When C5NNb6 (No. 162) is calculated with rSCAN, the calculated band gap is 0.00 eV. When Br6In2Zr (No. 148) is calculated with HSE06+BSE, the E_b (lowest direct exciton) is 0.584 eV and the lowest optically allowed excitonic transition energy is 2.465 eV. We ran LDA on CoNiCu (P3m1) and found that its orbital contribution to the magnetic moment of the most magnetic element is 0.071 Bohr magnetons. When Hg2SSe2Zn (No. 156) (at p = 6 GPa) is calculated with HSE06, the D(E) averaged from about 0.2 eV below to about 0.2 eV above E_F is 0.280 states/eV per atom. When Ge3H12AlN (R3m) is calculated with revPBE0, the calculated E_g (direct) is 6.217 eV. We ran r2SCAN+D3(BJ)+SOC on selenium (No. 166) (at p = 1.5 GPa) and found that its calculated band gap is 0.00 eV. Measurements on Se (hexagonal, P3121) at ambient pressure find a band gap of 1.74 eV (300 K). We ran r2SCAN on YTi2Co2 (I4/mmm) (remark: doubtful: it includes the strain energy of another functional's geometry) and found that its formation energy is -0.21 eV per atom. When SnVMoS6 (P3m1) (at 4 GPa) is calculated with LDA, the D(E) averaged from about 0.2 eV below to about 0.2 eV above E_F is 0.488 states/eV per atom and the largest on-site spin moment is 0.000 Bohr magnetons.